Calculated properties

Formula  System  Theory  Remark  Result
SiH4 adsorbed on the clean α-Al2O3(1-102) surface  molecular adsorbate, areal density 0.82 nm⁻²  r2SCAN+rVV10  -  shortest bond from adsorbate H to surface Al 1.80 Å; shortest bond from adsorbate Si to surface O 1.70 Å; largest change in Si-H bond length on adsorption 0.209 Å
atomic H adsorbed on Al/Sc-terminated Al3Sc(111) precovered with 6.9 H per nm²  lateral cell area: 2.03 nm²  rev-vdW-DF2  the search may have missed a lower arrangement of the layer  shortest bond from adsorbate H to surface Al 1.92 Å; shortest bond from adsorbate H to surface Sc 2.07 Å